A (11-20) slab of scandium gallium aluminum nitride ScGaAlN3 in P3m1 (6.4 Å thick film) was studied in GGA-PBEsol, where its conduction band minimum below the vacuum level equals 2.74 eV.
The (001) surface of FeTi2S2Se2 in C2/m (5.2 Å film) was studied in GGA-PBEsol (remark: doubtful), where its work function Φ equals 4.95 eV.
Within GGA-PBEsol, HfZrSiO6 in P2 is found to have a unit cell dimension a of 5.700 Å, a b of 6.386 Å, a c-axis lattice parameter of 5.733 Å, a density ρ of 3.513 g/cm3, an average nearest-neighbor distance of 1.767 Å and a mean interatomic distance between hafnium and its 4 nearest neighbouring atoms of 1.932 Å.
intermetallic TiCo3Al2 in Pmma was studied in optB86b-vdW, where its DOS near EF (about ±0.4 eV) equals 0.555 states/eV per atom, its spin polarisation in the vicinity of the Fermi level equals 21.04 % and its maximum site-projected spin moment equals 0.398 μ_B.
a (11-20)-oriented CSi3 surface in P3m1 (8.4 Å thick film) was studied in GGA-PBEsol, where its conduction band minimum below the vacuum level equals 4.60 eV.
a (100)-oriented Ag2IBr surface in P4/nmm (6.4 Å thick film) was studied in GGA-PBE, where its conduction band minimum below the vacuum level equals 4.81 eV.
A sheet of Nb2S3Te in Pmn21 (4 layers) was studied in GGA-PBEsol, where its calculated band gap equals 0.00 eV.
Within PBE+D3(BJ), the (010) surface of Li3Ga2AlO6 in C2/m (13.0 Å film) is found to have an ionization potential of 5.68 eV.
Within GGA-PBEsol, TaNbC2 in P4/mmm is found to have a unit cell dimension a of 3.143 Å and a c-axis lattice parameter of 4.447 Å.
Within GGA-PBEsol, Al substituting for Si (site 3 of 5) in GeSi5N8 in Pm (1 in 10) is found to have a unit cell dimension a of 7.711 Å, a b of 2.947 Å, a c-axis lattice parameter of 7.774 Å, a mean dopant–neighbour distance over the 4 closest atoms of 1.843 Å and a change in cell volume per atom of 1.642 %.
Within r²SCAN, a (110)-oriented TiZrGe2Si2 surface in F222 (11.0 Å thick film) is found to have a DOS near EF (about ±0.2 eV) of 0.418 states/eV per atom.
a (001)-oriented orthorhombic nickel germanide surface in Pnma (11.7 Å thick film) was studied in GGA-PBE, where its average nearest-neighbor distance equals 2.361 Å, its geometric slab thickness excluding atomic radii equals 10.52 Å and its minimum interatomic distance equals 2.344 Å.